DFT results

rhombohedral BiInTe3 [R-3m, No. 166] by r²SCAN+rVV10 => atomic volume 32.9 Å³ per atom